Calculated properties

Task: estimate the r²SCAN result for the CaPt2(10-10) surface (P6_3/mmc) (9.3-Å-thick slab).
Answer: WF 3.26 eV

Q: What does r²SCAN give for the CrIrCo2(110) surface (Cmcm) (8.8-Å-thick slab) (remark: doubtful)?
A: The WF is 4.86 eV.

Q: What does DFT-LDA give for a (111) film of titanium trialuminide (roughly 9 angstroms thick)?
A: The WF is 4.56 eV.

Task: estimate the r²SCAN+D3(BJ) result for the CuGaAl(100) surface (P4/nmm) (22.4-Å-thick slab).
Answer: WF 4.58 eV